First-principles data

Q: What does B3LYP-D4/C-PCM give for the saddle point for breaking the Ge-Si bond of the GeH2(SiH3)-SiH3 cluster (SiGe model) by the HF2⁻ anion in water (4 further explicit waters, etchant at 1 mol/L, direct path with no adduct; at this point: Ge-F forms, Ge-Si breaks and H transfer)?
A: The interatomic distance r(Ge-Si) for the bond to the departing group is 3.257 Å, the magnitude of the imaginary frequency ν‡ is 158 1/cm, the germanium–fluorine separation along the forming bond is 1.874 Å and the ∠(incoming group···central atom–leaving group) is 164 degrees.